According to HSE06, the (001) facet of rutile VO₂ (P4₂/mnm) (7.0 Å thin film) (remark: doubtful) has a largest on-site spin moment of 1.020 Bohr magnetons.